According to LAK on r²SCAN geometries, an O atom (bonded to 2 In and 1 Ga; 3.37 Å from the defect) at an O vacancy holding one H (charge +1; as H on metal; the missing O was bonded to 4 In; nearest metals In at 2.2 Å, In at 2.2 Å, In at 2.5 Å, In at 2.6 Å and Ga at 3.6 Å) in a-In-Ga-O (cation ratio In:Ga = 2:1) (remark: such values missed their lab check; a learned potential made the glass) has a ¹⁷O quadrupole coupling C_Q (eQV_zz/h) of 4.77 MHz.